Q: What does r2SCAN+rVV10 give for the reaction HfCl4 → HfCl3* + Cl* at a full inhibitor layer of 1,2,4-triazole (bound by triazole + OH* → C2H2N3* + H2O; 4.2 per nm²), less one molecule per cell, on amorphous HfO2 with 6.7 OH per nm² (1.19 nm² cell) (remark: not checked against measurements; an unconfirmed saddle; one patch of a glass that a learned potential made)?
A: The transition-state energy relative to the separated reactants is -0.36 eV, the barrier height measured from the adsorbed state is 1.04 eV and the transition-state energy difference between the inhibited and uninhibited surfaces (inhibited − uninhibited, each at its best site) is 1.91 eV.

Task: estimate the rev-vdW-DF2//r2SCAN+rVV10 result for the reaction Mo(CO)6 → Mo(CO)5* + CO* at a full inhibitor layer of CF3COOH (bound by CF3COOH → C2O2F3* + ½ H2; 5.6 per nm²), less one molecule per cell, on bare (100) face of TiN (1.78 nm² cell) (remark: not checked against measurements; from a constrained structure, not a true saddle).
Answer: transition-state energy relative to the separated reactants 0.77 eV, barrier height measured from the adsorbed state 1.31 eV and transition-state energy difference between the inhibited and uninhibited surfaces (inhibited − uninhibited, each at its best site) 1.34 eV